Computed values

[LC-ωPBE-D3(BJ)/SMD//B3LYP-D4 with no outer waters and a literature proton hydration energy] the aqueous equilibrium C6H9NO6 ⇌ C6H8NO6⁻ + H⁺, ligand, in any protonation state: nitrilotriacetate (remark: the same calculation in ωB97M-V/SMD missed its lab check; the method's mean absolute error on like measurements is 3.8 log units): acid ionization constant (pK_a) at 25 °C = 3.7